DFT results

| Formula | Space group | Case | Method | Remark | Result |
|---|---|---|---|---|---|
| aluminum arsenide | F-43m, cubic | in biaxial tension in (110), equal strains in the plane, free along its normal | HSE06 on r2SCAN geometries | not checked against measurements | ideal strength under biaxial loading estimated at the strain where the r2SCAN stress–strain curve peaks 14.3 GPa |
| cobalt | P6_3/mmc, hexagonal | in biaxial tension in (10-10), equal strains in the plane, free along its normal | DFT-PBEsol | not checked against measurements; the functionals may not fail in the same way; in PBEsol an instability sets in before the peak | biaxial σ_ideal (true stress, first peak) 25.2 GPa; in-plane equibiaxial strain ΔL/L0 at the stress peak 12 %; ideal-strength-to-biaxial-modulus ratio 0.056 |